DFT results

transition-state theory on r²SCAN+rVV10 gives the reaction [C7H5O2]* + Hf(NMe2)4 → NMe2* + [C7H5O2]Hf(NMe2)3* (Hf(NMe2)4 = tetrakis(dimethylamido)hafnium) at a full inhibitor layer of benzoic acid (bound by PhCOOH + OH* → C7H5O2* + H2O; 5.0 per nm²) on amorphous HfO2 with 6.7 OH/nm² (A = 1.19 nm², P = 10 Pa) (remark: not checked against measurements; from a constrained structure, not a true saddle; one patch of a glass that a learned potential made; the final products' energy is unknown; with estimated vibrations) a log10 of the net rate per site in s⁻¹ at 150 °C, ignoring competing reactions of -77.5, a log10 of the net rate per site in s⁻¹ at 250 °C, ignoring competing reactions of -64.1 and a log10 of the net rate per site in s⁻¹ at 350 °C, ignoring competing reactions of -55.1.
transition-state theory on ωB97M-V//r²SCAN+rVV10 gives the reaction O-H* + Ru(EtCp)2 → O-Ru(EtCp)* + EtCpH (Ru(EtCp)2 = bis(ethylcyclopentadienyl)ruthenium) at a full inhibitor layer of (tert-butyl)(dimethylamino)dimethylsilane (bound by SiMe2(tBu)(NMe2) + H* → SiC6H15* + C2H7N; 2.1 per nm²) on amorphous SiO2 with 4.1 OH/nm² (A = 1.45 nm², P = 10 Pa) (remark: not checked against measurements; an unconfirmed saddle; one patch of a glass that a learned potential made; the separated products may be too high; the slab has a lower form; with estimated vibrations) a log10 of the net rate per site in s⁻¹ at 150 °C, ignoring competing reactions of -23.2, a log10 of the net rate per site in s⁻¹ at 250 °C, ignoring competing reactions of -19.4 and a log10 of the net rate per site in s⁻¹ at 350 °C, ignoring competing reactions of -16.8.
transition-state theory on r²SCAN+rVV10 predicts that the reaction [C6H5O3P]H* + HfCl4 → [C6H5O3P]HfCl3* + HCl at a full inhibitor layer of phenylphosphonic acid (bound by PhPO3H2 → PC6H6O3* + ½ H2; 2.0 per nm²) on clean W(110) (A = 1.48 nm², P = 10 Pa) (remark: not checked against measurements; with estimated vibrations) has a log10 of the net rate per site in s⁻¹ at 150 °C, ignoring competing reactions of 3.7, a log10 of the net rate per site in s⁻¹ at 250 °C, ignoring competing reactions of 4.1 and a log10 of the net rate per site in s⁻¹ at 350 °C, ignoring competing reactions of 4.0.